Simulation summary

With LAK on r²SCAN geometries, we obtain for an H atom (of a hydroxyl; nearest O at 0.970 and 2.62 Å; its O has In at 2.18 Å (which has 5 O), In at 2.20 Å (6 O)) at interstitial H (charge +1; as a hydroxyl; nearest metals In at 2.6 Å, In at 2.6 Å, Ga at 2.8 Å, Zn at 3.4 Å and In at 3.5 Å) in low-density amorphous InGaZnO4 (4.75 g/cm³) (remark: such values missed their lab check, which had only other elements; a learned potential made the glass) a quadrupole coupling C_Q of ²H of 0.293 MHz and a field-gradient asymmetry η of 0.03.